Simulation summary

CoSi2 (Fm-3m), cleavage through a sheet of Mn on Co sites in the (111) plane, fluorite-type structure, 2.05 Mn per nm² or 1 per 4 primitive cells of the plane, neutral cell, cut between atomic planes 1.53 Å apart, with Si outermost on both sides / RPBE on rescaled r2SCAN geometries (remark: not checked against measurements) / rigid ΔW_sep per Mn atom (doped minus pure crystal) -0.24 eV / maximum traction under rigid separation (estimated at the r2SCAN peak-traction opening) 24.9 GPa / relative change in peak traction compared with the pure crystal, estimated at the r2SCAN peak opening -1.2 %